non-SCC DFTB (tight binding) run on tetragonal silicon(IV) oxide (SiO2) (space group I41/amd, tetragonal) finished: relative total energy (P41212 phase taken as zero) = 311.1 meV atom⁻¹
PET-OMat-S (machine-learned potential) run on TeSe2 (space group Pa-3) (remark: doubtful: it includes the strain energy of another functional's geometry) finished: relative total energy (P41212 phase taken as zero) = 85.92 meV atom⁻¹